compound & space group & theory & remark & high-frequency dielectric constant ε∞ & refraction index & birefringence & electronic zero-frequency reflectivity R(0) & electronic dipole polarizability [Å³ per formula unit] & maximum polar-mode LO frequency ωLO [cm⁻¹] \\
\hline
Ti3Sn2O10 & Cmm2 & r2SCAN meta-GGA & has imaginary modes & 5.60 & 2.37 & 0.187 & 0.165 & 24.0 & 791 \\